DFT results

1. TlMo<sub>3</sub>Te<sub>3</sub> (space group P6<sub>3</sub>/m, hexagonal), (0001) surface, 6.8 Å slab: PBEsol WF 4.4 eV
2. ordered W<sub>0.5</sub>Mo<sub>0.5</sub>Si<sub>2</sub> (space group Cmmm, orthorhombic), (100) surface, 11.2 Å slab: r²SCAN WF 4.2 eV
3. NiTiS<sub>2</sub> (space group Imm2, orthorhombic), (010) surface, 5.6 Å slab: r²SCAN WF 4.8 eV
4. RuCoNiGe6 (space group Imm2), (110) surface, 13.1 Å film: PBEsol WF 4.7 eV
5. aluminum arsenide, (001) film, around 8 Å in thickness: PW91 WF 4.8 eV
6. NiCoSi<sub>2</sub> (space group Pmn2<sub>1</sub>, orthorhombic), (010) surface, 10.3 Å slab: PBEsol WF 5.0 eV
7. SnSrP (space group P4/nmm, tetragonal), (100) surface, 6.5 Å slab: PBEsol WF 3.3 eV
8. TiNiGeSi (space group Pmn21), (100) surface, 7.7 Å film: PBEsol WF 4.4 eV
9. ordered NiGe<sub>0.5</sub>Si<sub>0.5</sub> (space group Pmn2<sub>1</sub>, orthorhombic), (010) surface, 5.4 Å slab: LDA WF 5.0 eV
10. WNbSi<sub>4</sub> (space group C2/m, monoclinic), (100) surface, 8.0 Å slab: PBEsol WF 4.3 eV
11. TiNbSi4 (space group F222), (110) surface, 8.3 Å film: PBE WF 4.0 eV
12. iron(II) sulfide, Li dopant on a Fe site in a sheet, 12.5% Li doping: LDA WF 4.9 eV
13. B2 AlSc (space group Pm-3m, cubic), (110) surface, 21.3 Å slab: PBEsol WF 3.7 eV
14. HfSTe, neutral vacancy on the S sublattice in a sheet, calculated in a cell of 36 atoms: PBE (remark: doubtful) WF 4.7 eV
15. PtRu<sub>2</sub> (space group Immm, orthorhombic), (001) surface, 8.3 Å slab: PBE WF 4.3 eV
16. Pt<sub>2</sub>Ir (space group Immm, orthorhombic), (001) surface, 16.7 Å slab: PBE WF 5.3 eV